Relaxed structures from a DFT study of interstitial C near the interface of SiO2 on 4H-SiC(1-100)

They can include metastable forms and reference structures, such as a clean host or a free molecule. Learned potentials proposed many of the starting structures, and made any amorphous part.

A periodic cell (C81H4O69Si112, charge +2, net moment 2 μB), relaxed in r2SCAN:
266
Lattice="12.3112 0 0 0 10.0772 0 -0.1149 0.7693 25.09" pbc="T T T"
Si 4.535 5.274 0.194
C 7.754 7.064 0.23
C 1.502 7.182 0.244
C 4.614 7.187 0.172
H 3.04 10.033 0.179
Si 7.635 5.164 0.268
Si 1.489 5.291 0.315
Si 10.749 5.146 0.357
C 10.738 7.038 0.362
Si 3.035 2.781 1.13
C 6.076 4.573 1.079
Si 3.058 7.765 1.144
Si 6.163 7.774 1.082
Si 6.101 2.685 1.151
Si 9.193 2.693 1.24
Si 12.302 2.651 1.159
C 9.167 4.54 1.158
C 12.303 4.539 1.169
C 3.041 4.676 1.194
Si 9.218 7.764 1.209
Si 12.286 7.764 1.177
C 3.051 9.632 1.203
C 12.242 9.641 1.194
C 6.173 9.655 1.167
C 9.2 9.656 1.183
Si 1.504 0.197 2.046
Si 4.597 0.206 2.032
C 1.533 2.09 2.036
C 4.557 2.102 2.015
Si 7.671 0.191 2.098
Si 10.733 0.188 2.101
C 7.64 2.087 2.077
C 10.752 2.082 2.078
Si 6.109 5.22 2.9
Si 9.189 5.216 2.94
C 3.057 7.141 2.928
C 6.149 7.119 2.871
C 12.286 7.106 2.939
Si 12.285 5.205 2.95
Si 3.048 5.253 2.957
C 9.21 7.112 2.956
Si 1.516 2.71 3.821
Si 4.574 2.713 3.809
Si 7.655 2.709 3.839
Si 10.747 2.706 3.841
C 1.512 4.6 3.847
C 4.585 4.603 3.82
C 7.648 4.598 3.816
C 10.735 4.594 3.828
Si 7.666 7.741 3.822
Si 10.752 7.738 3.841
Si 1.513 7.752 3.827
Si 4.603 7.758 3.796
C 1.504 9.639 3.827
C 4.599 9.645 3.813
C 7.672 9.628 3.853
C 10.741 9.625 3.858
Si 3.05 0.189 4.705
Si 6.127 0.192 4.714
Si 9.207 0.186 4.738
Si 12.284 0.189 4.727
C 3.046 2.085 4.708
C 6.116 2.086 4.702
C 9.205 2.084 4.725
C 12.286 2.086 4.718
Si 1.505 5.232 5.621
Si 4.587 5.233 5.595
Si 7.659 5.232 5.597
Si 10.739 5.231 5.605
C 1.511 7.126 5.613
C 4.598 7.129 5.584
C 7.668 7.123 5.599
C 10.747 7.121 5.615
Si 3.042 2.711 6.478
Si 6.124 2.712 6.467
Si 9.21 2.711 6.497
Si 12.279 2.712 6.49
C 3.05 4.602 6.505
C 6.12 4.599 6.478
C 9.205 4.6 6.494
C 12.267 4.6 6.509
Si -0.031 7.748 6.506
Si 3.057 7.749 6.489
Si 9.208 7.75 6.494
Si 6.133 7.753 6.48
C -0.029 9.635 6.504
C 3.049 9.637 6.487
C 6.133 9.639 6.488
C 9.213 9.637 6.51
C 4.588 2.086 7.339
C 1.497 2.085 7.369
C 7.665 2.087 7.364
C 10.75 2.091 7.406
Si 1.508 10.268 7.38
Si 4.591 10.268 7.36
Si 7.672 10.271 7.376
Si 10.751 10.269 7.398
Si 6.118 5.236 8.242
Si 3.05 5.233 8.289
Si 9.205 5.237 8.268
Si 12.264 5.234 8.288
C -0.039 7.124 8.296
C 3.06 7.126 8.28
C 6.143 7.126 8.254
C 9.209 7.128 8.275
Si 1.488 2.705 9.135
Si 4.587 2.717 9.087
Si 7.661 2.718 9.125
C 7.653 4.604 9.113
Si 4.62 7.744 9.15
C 4.601 9.627 9.13
Si 10.762 2.717 9.186
C 1.484 4.594 9.163
C 4.605 4.605 9.181
C 10.72 4.606 9.227
Si 1.512 7.75 9.161
Si 7.674 7.759 9.155
Si 10.729 7.75 9.185
C 1.503 9.636 9.161
C 7.681 9.646 9.155
C 10.756 9.64 9.181
C 3.051 2.058 9.93
C 6.11 2.083 9.971
C 9.195 2.088 10.035
Si 3.063 10.237 10.011
Si 6.13 10.276 10.004
C -0.015 2.101 10.123
Si -0.023 10.273 10.084
Si 9.223 10.273 10.051
Si 7.629 5.253 10.848
Si 1.48 5.244 10.927
C 1.516 7.132 10.943
C 4.663 7.13 10.943
C 7.677 7.146 10.945
Si 4.629 5.239 10.989
Si 10.732 5.254 11.023
C 10.706 7.144 11.001
Si 3.031 2.712 11.627
Si 6.047 2.7 11.708
Si 9.243 2.675 11.786
C 3.025 4.599 11.761
C 9.083 4.571 11.825
Si 3.106 7.711 11.788
Si -0.03 7.763 11.82
Si 6.173 7.814 11.845
C 3.082 9.582 11.789
C 6.144 9.7 11.782
C 9.227 9.697 11.847
Si -0.007 2.755 11.938
C -0.054 4.647 11.947
C 6.194 4.569 11.876
Si 9.177 7.817 11.88
C -0.024 9.627 11.873
C 4.516 2.107 12.608
C 1.615 2.044 12.675
C 7.581 2.138 12.664
C 10.729 2.08 12.737
Si 1.567 10.213 12.672
Si 4.587 10.292 12.667
Si 7.671 10.321 12.692
Si 10.775 10.277 12.802
O 8.699 4.924 13.175
O 3.273 6.944 13.247
O 12.228 7.109 13.324
Si 7.112 4.495 13.532
Si 2.979 5.353 13.468
O 6.389 7.495 13.474
O 8.975 7.543 13.511
Si 0.071 5.514 13.635
H 10.657 2.476 13.76
O 7.384 2.861 13.87
O 2.127 2.498 13.979
Si 3.765 2.791 14.149
H 4.616 9.836 14.073
O 1.553 5.25 14.21
O 1.703 9.619 14.162
O 7.63 9.717 14.205
O 3.998 4.42 14.335
Si 7.666 8.085 14.347
O 10.828 9.801 14.366
O 11.367 5.098 14.818
O 6.61 5.119 14.89
O 4.256 2.123 15.509
Si 1.766 8.981 15.634
O 2.812 7.738 15.791
O 7.669 7.805 15.939
Si 11.209 9.407 15.899
O 0.25 8.505 15.98
Si 11.356 4.708 16.39
Si 6.127 5.183 16.436
O 11.023 3.126 16.494
O 5.123 6.456 16.543
O 9.975 8.685 16.628
O 2.293 10.187 16.59
O 11.551 0.637 16.762
Si 4.208 2.88 16.944
Si 3.998 7.551 16.894
O 5.505 3.816 17.032
O 2.974 3.914 17.081
O 0.476 4.965 17.134
O 10.171 5.501 17.137
Si 8.52 8.36 17.241
O 4.582 9.07 17.178
O 7.489 5.251 17.253
Si 11.738 2.042 17.462
O 0.971 2.453 17.699
Si 3.497 10.217 17.674
Si 1.555 3.963 17.835
O 7.778 9.658 17.941
O 4.128 1.609 17.953
Si 8.836 5.561 18.034
O 3.268 7.114 18.284
O 8.655 7.167 18.374
O 11.087 2.097 18.935
O 2.863 9.669 19.069
O 8.918 4.436 19.226
O 1.825 4.364 19.376
Si 8.063 10.271 19.438
Si 3.145 8.144 19.527
O 9.601 9.792 19.606
O 7.954 1.834 19.713
O 6.234 5.815 20.05
O 4.63 8.202 20.184
Si 8.658 3.231 20.307
O 11.59 8.079 20.413
Si 11.361 2.114 20.531
O 1.975 7.629 20.467
O 7.007 9.472 20.468
Si 10.644 9.36 20.764
Si 1.239 4.322 20.881
C 6.645 6.466 20.937
O 0.285 3.021 21.014
Si 5.954 8.389 21.022
O 9.989 2.769 21.092
O 0.372 5.688 21.105
Si 0.538 7.301 21.118
O 11.562 10.667 21.055
O 7.869 4.045 21.526
O 2.481 4.155 21.942
O 9.589 9.024 21.945
O 9.135 6.491 22.245
Si 7.888 5.46 22.284
O 0.593 7.879 22.612
O 5.54 8.313 22.562
Si 9.311 7.934 23.068
O 2.95 8.931 23.103
Si 2.766 4.507 23.497
Si 4.472 8.917 23.65
Si 1.413 8.783 23.652
O 0.784 10.299 23.688
O 4.987 10.475 23.727
O 4.122 5.42 23.763
O 7.362 5.399 23.787
O 7.656 0.895 23.863
O 10.503 0.868 23.892
O 1.48 5.423 23.905
O 7.939 8.208 23.91
H 10.648 5.504 24.028
O 10.598 8.113 24.027
Si 11.996 1.039 24.565
Si 6.18 1.113 24.564
Si 9.081 1.211 24.606
O 2.876 3.261 24.572
O -0.085 2.659 24.766
O 5.964 2.723 24.755
O 9.085 2.835 24.819

A periodic cell (C81H4O69Si112), relaxed in r2SCAN:
266
Lattice="12.3112 0 0 0 10.0772 0 -0.1149 0.7693 25.09" pbc="T T T"
Si 7.633 5.156 0.235
Si 4.535 5.276 0.191
C 7.752 7.063 0.233
C 1.497 7.179 0.246
C 4.61 7.189 0.168
H 3.04 10.028 0.181
Si 1.486 5.29 0.319
Si 10.746 5.144 0.356
C 10.735 7.035 0.367
Si 3.032 2.781 1.133
C 6.075 4.573 1.079
Si 3.058 7.762 1.14
Si 6.161 7.769 1.077
Si 12.299 2.649 1.163
Si 6.098 2.689 1.152
Si 9.19 2.694 1.24
C 9.162 4.539 1.157
C 12.301 4.536 1.175
C 3.038 4.675 1.195
Si 9.214 7.758 1.21
Si 12.281 7.76 1.179
C 3.046 9.63 1.205
C 12.238 9.638 1.197
C 6.169 9.653 1.17
C 9.195 9.653 1.186
Si 1.501 0.194 2.048
Si 4.595 0.203 2.032
C 1.531 2.088 2.038
C 4.554 2.1 2.017
Si 7.668 0.189 2.098
Si 10.727 0.185 2.102
C 7.637 2.085 2.079
C 10.749 2.079 2.081
Si 6.109 5.218 2.896
Si 9.186 5.213 2.936
C 3.055 7.139 2.928
C 6.146 7.117 2.872
C 12.284 7.103 2.943
Si 12.283 5.202 2.953
Si 3.047 5.251 2.958
C 9.208 7.11 2.96
Si 1.514 2.708 3.824
Si 4.571 2.711 3.81
Si 7.653 2.707 3.84
Si 10.745 2.704 3.844
C 1.511 4.598 3.848
C 4.584 4.601 3.82
C 7.646 4.595 3.816
C 10.732 4.592 3.829
Si 1.512 7.749 3.829
Si 7.664 7.738 3.824
Si 10.749 7.734 3.844
Si 4.602 7.754 3.796
C 1.5 9.637 3.827
C 4.596 9.642 3.813
C 7.669 9.625 3.854
C 10.737 9.623 3.86
Si 3.047 0.187 4.706
Si 6.125 0.189 4.716
Si 9.204 0.184 4.741
Si 12.281 0.187 4.729
C 3.043 2.083 4.709
C 6.113 2.083 4.702
C 9.202 2.082 4.726
C 12.283 2.084 4.72
Si 1.503 5.229 5.624
Si 4.586 5.23 5.596
Si 7.658 5.229 5.599
Si 10.737 5.228 5.608
C 1.509 7.124 5.613
C 4.596 7.127 5.583
C 7.666 7.121 5.6
C 10.745 7.119 5.617
Si 3.04 2.709 6.482
Si 6.122 2.708 6.471
Si 9.207 2.709 6.502
Si 12.275 2.711 6.495
C 3.049 4.6 6.505
C 6.118 4.596 6.477
C 9.203 4.599 6.493
C 12.267 4.6 6.508
Si 3.055 7.746 6.49
Si 6.131 7.749 6.483
Si 9.206 7.747 6.499
Si 12.278 7.746 6.51
C 3.045 9.635 6.485
C 6.13 9.636 6.487
C 9.21 9.635 6.51
C 12.278 9.634 6.503
C 4.585 2.082 7.338
C 1.494 2.084 7.369
C 7.662 2.085 7.365
C 10.748 2.093 7.407
Si 1.504 10.267 7.381
Si 4.588 10.264 7.361
Si 7.669 10.268 7.38
Si 10.747 10.271 7.402
Si 6.119 5.229 8.246
Si 3.05 5.228 8.293
Si 9.205 5.233 8.275
Si 12.258 5.231 8.293
C 3.058 7.123 8.278
C 6.141 7.122 8.253
C 9.208 7.126 8.276
C 12.271 7.124 8.295
Si 1.484 2.704 9.14
Si 4.59 2.711 9.092
Si 7.661 2.714 9.135
C 7.653 4.601 9.11
C 4.596 9.622 9.126
Si 10.749 2.72 9.199
C 1.485 4.594 9.161
C 4.604 4.6 9.178
C 10.723 4.611 9.223
Si 1.51 7.749 9.162
Si 4.619 7.738 9.152
Si 7.672 7.754 9.161
Si 10.727 7.754 9.191
C 1.499 9.636 9.159
C 7.677 9.639 9.153
C 10.751 9.644 9.179
C 3.049 2.055 9.926
C 6.107 2.077 9.971
C 9.193 2.087 10.036
Si 3.06 10.235 10.009
Si 6.126 10.27 10.004
C -0.017 2.105 10.122
Si -0.028 10.278 10.084
Si 9.213 10.281 10.055
Si 1.478 5.241 10.93
Si 7.642 5.241 10.859
C 1.515 7.132 10.94
C 4.661 7.119 10.94
C 7.677 7.14 10.946
Si 4.643 5.226 10.992
Si 10.713 5.263 11.033
C 10.709 7.156 11
Si 3.034 2.705 11.627
Si 6.065 2.684 11.725
Si 9.206 2.693 11.812
C 3.028 4.595 11.756
C 9.115 4.57 11.794
Si 3.106 7.706 11.782
Si -0.034 7.771 11.815
Si 6.172 7.809 11.842
C 3.077 9.577 11.784
C 6.135 9.683 11.773
C 9.217 9.701 11.844
Si -0.016 2.759 11.947
C 6.201 4.557 11.868
C -0.052 4.655 11.943
Si 9.174 7.824 11.881
C -0.026 9.633 11.871
C 4.514 2.098 12.603
C 7.599 2.126 12.646
C 1.613 2.047 12.668
C 10.732 2.089 12.733
Si 1.565 10.217 12.668
Si 4.586 10.285 12.658
Si 7.646 10.337 12.683
Si 10.761 10.292 12.793
O 8.685 4.953 13.165
O 3.271 6.939 13.242
O 12.233 7.115 13.319
Si 7.138 4.46 13.541
Si 2.982 5.346 13.462
O 6.385 7.504 13.471
O 8.977 7.567 13.513
Si 0.072 5.518 13.629
H 10.664 2.476 13.76
O 7.297 2.845 13.899
O 2.131 2.498 13.977
Si 3.773 2.784 14.144
H 4.609 9.823 14.063
O 1.555 5.252 14.204
O 1.71 9.622 14.159
O 7.612 9.727 14.198
O 3.996 4.414 14.332
Si 7.662 8.097 14.342
O 10.833 9.797 14.355
O 11.377 5.115 14.825
O 6.599 5.141 14.868
O 4.25 2.121 15.511
Si 1.781 8.983 15.632
O 2.829 7.743 15.789
O 7.676 7.821 15.934
Si 11.217 9.409 15.886
O 0.261 8.508 15.974
Si 11.367 4.721 16.397
Si 6.153 5.188 16.423
O 11.04 3.136 16.493
O 5.137 6.456 16.547
O 9.985 8.699 16.627
O 2.308 10.188 16.587
O 11.573 0.648 16.732
Si 4.231 2.885 16.942
Si 4.014 7.55 16.902
O 5.529 3.817 17.014
O 3 3.925 17.096
O 0.498 4.97 17.128
O 7.539 5.237 17.2
O 10.202 5.512 17.164
Si 8.525 8.37 17.241
O 4.595 9.073 17.177
Si 11.757 2.044 17.448
O 0.992 2.457 17.678
Si 3.511 10.217 17.677
Si 1.573 3.966 17.831
O 7.788 9.668 17.936
O 4.141 1.612 17.951
Si 8.843 5.561 18.045
O 3.264 7.125 18.281
O 8.67 7.171 18.359
O 11.118 2.077 18.922
O 2.869 9.673 19.065
O 8.945 4.425 19.218
O 1.821 4.356 19.378
Si 3.165 8.148 19.538
Si 8.03 10.271 19.454
O 9.581 9.802 19.622
O 7.942 1.842 19.709
O 6.354 5.834 19.934
O 4.614 8.201 20.22
Si 8.632 3.245 20.32
O 1.954 7.643 20.443
O 11.573 8.08 20.417
Si 11.351 2.105 20.523
O 6.97 9.489 20.453
Si 10.623 9.361 20.771
Si 1.228 4.319 20.88
C 6.689 6.476 20.921
O 0.275 3.017 21.013
Si 6.007 8.275 21.007
O 9.982 2.752 21.072
O 0.371 5.691 21.102
Si 0.53 7.307 21.108
O 11.56 10.66 21.056
O 7.879 4.036 21.544
O 2.465 4.147 21.948
O 9.591 9.026 21.967
Si 7.788 5.521 22.21
O 9.137 6.476 22.294
O 0.595 7.874 22.608
O 5.543 8.334 22.564
Si 9.309 7.911 23.071
O 2.944 8.934 23.111
Si 2.758 4.505 23.498
Si 4.481 8.918 23.627
Si 1.41 8.778 23.65
O 0.777 10.296 23.692
O 4.96 10.49 23.747
O 4.11 5.416 23.767
O 7.352 5.404 23.777
O 7.646 0.901 23.869
O 10.498 0.869 23.897
O 1.471 5.418 23.911
O 7.951 8.238 23.93
H 10.66 5.496 24.032
O 10.602 8.114 24.035
Si 11.989 1.034 24.568
Si 6.169 1.114 24.564
Si 9.072 1.207 24.607
O 2.868 3.258 24.576
O -0.086 2.654 24.772
O 5.956 2.724 24.76
O 9.085 2.829 24.826

A periodic cell (C81H4O69Si112, charge -1, net moment 1 μB), relaxed in r2SCAN:
266
Lattice="12.3112 0 0 0 10.0772 0 -0.1149 0.7693 25.09" pbc="T T T"
C 4.624 7.165 0.147
Si 7.632 5.145 0.194
Si 4.543 5.255 0.179
C 7.768 7.051 0.224
C 1.505 7.165 0.235
H 3.05 10.014 0.17
Si 1.493 5.275 0.318
Si 10.764 5.13 0.356
C 10.752 7.024 0.379
Si 6.103 2.672 1.136
Si 3.037 2.769 1.133
C 9.167 4.529 1.141
C 6.083 4.556 1.068
Si 3.072 7.747 1.117
Si 6.17 7.752 1.058
Si -0.004 2.638 1.163
Si 9.197 2.685 1.23
C 0.003 4.525 1.188
C 3.045 4.661 1.195
Si 9.222 7.744 1.206
Si 12.295 7.746 1.181
C 3.055 9.617 1.195
C 6.175 9.637 1.158
C 9.205 9.641 1.179
C 12.248 9.625 1.194
Si 1.51 0.182 2.041
Si 4.603 0.19 2.02
C 1.537 2.076 2.042
C 4.56 2.088 2.014
Si 7.673 0.176 2.084
Si 10.734 0.175 2.094
C 7.642 2.073 2.07
C 10.754 2.07 2.079
Si 6.113 5.205 2.883
Si 9.187 5.204 2.922
C 3.059 7.131 2.917
C 6.149 7.106 2.863
C 12.291 7.095 2.947
Si 3.05 5.243 2.954
Si 12.289 5.194 2.956
C 9.212 7.101 2.96
Si 1.517 2.702 3.823
Si 4.574 2.704 3.804
Si 7.654 2.699 3.83
Si 10.746 2.698 3.839
C 4.587 4.594 3.818
C 7.648 4.587 3.81
C 10.732 4.586 3.827
Si 1.518 7.742 3.825
Si 4.605 7.746 3.787
Si 7.665 7.729 3.816
Si 10.752 7.727 3.84
C 1.505 9.63 3.824
C 4.598 9.634 3.806
C 7.671 9.618 3.847
C 1.516 4.592 3.853
C 10.741 9.616 3.855
Si 3.051 0.181 4.701
Si 6.126 0.183 4.708
Si 9.205 0.178 4.733
Si 12.283 0.182 4.724
C 3.046 2.078 4.709
C 6.115 2.077 4.698
C 9.202 2.077 4.722
C 12.284 2.079 4.719
Si 1.502 5.226 5.626
Si 4.583 5.226 5.593
Si 7.655 5.225 5.593
Si 10.733 5.225 5.605
C 1.508 7.121 5.613
C 4.592 7.123 5.579
C 7.662 7.117 5.597
C 10.743 7.116 5.616
Si 3.038 2.708 6.481
Si 6.119 2.706 6.467
Si 9.204 2.708 6.498
Si 12.272 2.71 6.493
C 3.045 4.599 6.51
C 6.114 4.594 6.476
C 9.199 4.598 6.493
C 12.263 4.599 6.509
Si 3.053 7.744 6.49
Si 6.126 7.747 6.479
Si 9.202 7.745 6.496
Si 12.276 7.745 6.508
C 3.043 9.633 6.482
C 6.126 9.634 6.482
C 9.207 9.634 6.505
C 12.277 9.633 6.5
C 4.582 2.083 7.338
C 1.491 2.086 7.37
C 7.658 2.085 7.362
C 10.744 2.094 7.405
Si 1.502 10.268 7.378
Si 4.583 10.264 7.359
Si 7.664 10.268 7.374
Si 10.745 10.271 7.397
Si 6.109 5.231 8.247
Si 3.039 5.231 8.3
Si 9.197 5.236 8.276
Si 12.249 5.234 8.296
C 3.049 7.125 8.28
C 6.131 7.124 8.251
C 9.199 7.129 8.274
C 12.263 7.127 8.294
Si 1.475 2.71 9.143
Si 4.581 2.716 9.093
Si 7.651 2.719 9.132
C 7.642 4.606 9.11
C 4.586 9.626 9.125
C 7.667 9.644 9.145
Si 10.741 2.726 9.198
C 1.47 4.6 9.173
C 4.593 4.605 9.183
C 10.715 4.617 9.228
Si 4.609 7.741 9.155
Si 1.5 7.753 9.164
Si 7.662 7.758 9.158
Si 10.72 7.758 9.192
C 1.493 9.641 9.155
C 10.745 9.649 9.174
C 3.041 2.062 9.929
C 6.097 2.083 9.97
C 9.184 2.094 10.03
Si 3.051 10.241 10.013
Si 6.116 10.277 10.001
Si 9.203 10.287 10.044
C -0.028 2.114 10.123
Si -0.033 10.285 10.082
Si 7.624 5.249 10.861
C 1.498 7.141 10.942
C 4.647 7.128 10.944
C 7.662 7.148 10.941
Si 4.625 5.234 11.004
Si 1.451 5.25 10.953
Si 10.699 5.272 11.046
C 10.697 7.165 10.999
Si 3.019 2.718 11.631
Si 6.05 2.696 11.728
Si 9.192 2.705 11.806
C 3.005 4.606 11.764
C 9.096 4.58 11.792
Si 3.089 7.714 11.787
Si -0.048 7.778 11.824
Si 6.16 7.819 11.845
C 3.062 9.586 11.791
C 6.122 9.693 11.766
C 9.204 9.71 11.824
C 6.185 4.567 11.872
Si 9.159 7.834 11.877
C -0.031 9.642 11.862
Si -0.035 2.778 11.954
C 12.228 4.674 11.986
C 4.499 2.11 12.61
C 7.587 2.136 12.637
C 1.595 2.066 12.663
C 10.714 2.099 12.723
Si 1.55 10.239 12.677
Si 4.576 10.296 12.661
Si 7.636 10.349 12.669
Si 10.749 10.303 12.764
O 8.672 4.958 13.165
O 3.24 6.945 13.241
O 12.215 7.138 13.331
Si 2.94 5.356 13.477
O 6.375 7.52 13.469
O 8.961 7.58 13.502
Si 7.127 4.467 13.558
Si 0.011 5.551 13.721
H 10.642 2.469 13.757
O 7.288 2.847 13.893
O 2.112 2.523 13.967
H 4.608 9.832 14.064
Si 3.753 2.802 14.153
O 1.518 5.266 14.232
O 1.704 9.709 14.19
O 7.605 9.747 14.18
O 3.97 4.432 14.33
Si 7.654 8.117 14.346
O 10.829 9.792 14.302
O 6.579 5.139 14.877
O 11.327 5.241 14.953
O 4.212 2.148 15.527
O 2.824 7.805 15.739
Si 1.763 9.037 15.655
Si 11.21 9.475 15.849
O 7.664 7.869 15.93
O 0.242 8.557 15.968
Si 6.143 5.228 16.445
O 5.108 6.493 16.501
O 11.59 0.763 16.59
O 10.952 3.235 16.558
Si 11.207 4.848 16.561
O 9.96 8.819 16.573
O 2.274 10.191 16.678
Si 3.998 7.593 16.862
Si 4.177 2.934 16.954
O 5.477 3.864 17.023
O 2.94 3.975 17.073
O 0.405 5.051 17.226
O 7.514 5.317 17.209
Si 8.527 8.447 17.227
O 4.59 9.108 17.156
Si 11.709 2.107 17.423
O 10.058 5.57 17.376
O 0.944 2.524 17.649
Si 3.52 10.235 17.725
Si 1.515 4.029 17.829
O 7.785 9.758 17.901
O 4.096 1.66 17.966
O 3.206 7.154 18.21
Si 8.592 5.658 18.364
O 8.727 7.337 18.361
O 11.125 1.974 18.913
O 2.987 9.661 19.147
O 9.001 4.247 19.201
O 1.838 4.35 19.386
Si 3.209 8.092 19.536
Si 7.996 10.235 19.467
O 7.203 5.963 19.609
O 9.561 9.781 19.638
O 7.901 1.783 19.795
O 4.669 7.969 20.167
Si 8.648 3.172 20.36
O 1.973 7.605 20.426
O 11.584 8.027 20.384
O 6.921 9.413 20.403
Si 11.358 2.028 20.509
Si 10.624 9.305 20.744
C 7.022 6.494 20.834
Si 1.221 4.28 20.873
O 0.277 2.971 20.981
Si 6.085 8.085 20.95
O 11.594 10.583 21.041
O 9.995 2.631 21.104
O 0.382 5.658 21.119
Si 0.544 7.275 21.084
O 7.945 3.992 21.601
O 2.451 4.098 21.957
O 9.621 8.945 21.958
Si 7.85 5.518 22.179
O 9.273 6.361 22.468
O 5.559 8.233 22.508
O 0.609 7.864 22.583
Si 9.36 7.861 23.09
O 2.966 8.902 23.097
Si 2.752 4.477 23.495
Si 1.427 8.759 23.627
Si 4.524 8.853 23.565
O 7.304 5.429 23.741
O 0.803 10.282 23.693
O 5.005 10.427 23.708
O 4.101 5.387 23.767
O 7.662 0.889 23.862
O 10.516 0.859 23.891
O 1.468 5.392 23.917
O 7.993 8.239 23.934
H 10.732 5.463 24.047
O 10.645 8.136 24.06
Si 6.18 1.084 24.542
Si 12.006 1.018 24.56
Si 9.088 1.193 24.594
O 2.867 3.235 24.581
O -0.072 2.639 24.775
O 5.949 2.693 24.752
O 9.098 2.814 24.821
